Simulation summary

We ran DFT-LDA on a sheet of CrSbS3 (+1.2% biaxial strain in its plane) and found that its mean density of states in a window of roughly ±0.2 eV centred on EF is 0.522 states/eV per atom, its spin polarisation of the electronic states near the Fermi level is 72.79 % and its largest local magnetic moment (spin contribution) is 2.436 μ_B.

We ran r2SCAN meta-GGA on a nanosheet of NbSSe and found that its mean density of states in a window of roughly ±0.2 eV centred on EF is 0.877 states/eV per atom.

When RuAg3 (space group Cmmm) is calculated with PW91, the mean density of states in a window of roughly ±0.2 eV centred on EF is 0.738 states/eV per atom, the ⟨vF⟩ is 4.733 10⁵ m/s, the spin polarisation of the electronic states near the Fermi level is -8.64 % and the largest local magnetic moment (spin contribution) is 0.757 μ_B.

We ran BLYP on monoclinic ordered NbAs0.25P0.75 (space group C2) (+2.4% equibiaxial strain in (001), other strain components zero) and found that its mean density of states in a window of roughly ±0.2 eV centred on EF is 0.232 states/eV per atom, its E_strain is 22.15 meV per atom and its avg. in-plane stress (+ = tension) is 7.930 GPa.